First-principles data

| compound | space group | case | method | calculated minimum direct band gap [eV] | experiment |
|---|---|---|---|---|---|
| CsTlCl2 | P-3m1 | - | GW (G₀W₀@PBE) | 5.683 | - |
| TiSn2S3Se3 | - | sheet | DFT-r2SCAN | 0.888 | - |
| zinc-blende germanium carbide | - | - | GFN1-xTB (tight binding) | 3.019 | - |
| Ga2PAs | Cm | under biaxial strain of -1% in the (100) plane | GLLB-SC | 1.986 | GaP0.5As0.5 (alloy, F-43m): smallest direct gap = 2.04 eV (polycrystal, 1e+17 carriers per cm³, 300 K, electroreflectance) |